Simulation summary

WMo$_2$Ru$_3$ (P$\bar{6}$m2, No. 187) was studied in SCAN (remark: doubtful: it includes the strain energy of another functional's geometry), where its formation energy equals 0.11 eV per atom.
Na$_5$InF$_8$ (C2/m, No. 12) was studied in DFT (r2SCAN) (remark: doubtful), where its hole mass (harmonic mean over directions) equals 7.631 m_e.
Within DFT (r2SCAN), Ga$_4$AlB$_3$P$_8$ (Pmm2, No. 25) is found to have a density of 3.612 g/cm³, a mean distance to the nearest neighbour of 2.168 Å, a lattice constant a of 3.587 Å, a lattice constant b of 7.209 Å, a lattice constant c of 10.42 Å and a mean distance from the P site to its first shell of neighbours of 2.212 Å.
Within DFT (r2SCAN), Cd2HgO3 (Imm2) is found to have a formation energy of -0.86 eV per atom.